Simulation summary

CuS2 in R3m
functional: G0W0@r²SCAN
τ_e at 2 eV (G₀W₀): 4.2 fs
electron inelastic mean free path λ at 2 eV in the G0W0 approximation: 2.5 nm
electron inelastic mean free path λ at 5 eV in the G0W0 approximation: 1.9 nm
quasihole lifetime at 2 eV from one-shot GW: 2.7 fs
hole IMFP at 2 eV (G0W0): 0.7 nm

Nb2CH in P3m1, No. 156
functional: r²SCAN
mean atomic volume: 11.2 Å^3/atom